compound  space group  case  functional  result
CaRuO4  P-1  double counting: following, bands: r2scan, kelvin: 600  r2SCAN+DMFT at 600 K  resistivity's change with a tenth of the assumed scattering rate 9 %; paramagnet's power factor at 600 K by DMFT 0.2 μW/(cm K²); paramagnet's electronic thermal conductivity at 600 K by DMFT 0.7 W/(m K)
lithium metaborate  I-42d  -  r²SCAN  shear modulus 121 GPa; Young's modulus 294 GPa